Computed values

Within DFT-r2SCAN, Ag1 Au2 Ba6 Ir1 (space group R3) is found to have a ΔE_f of -0.43 eV atom⁻¹.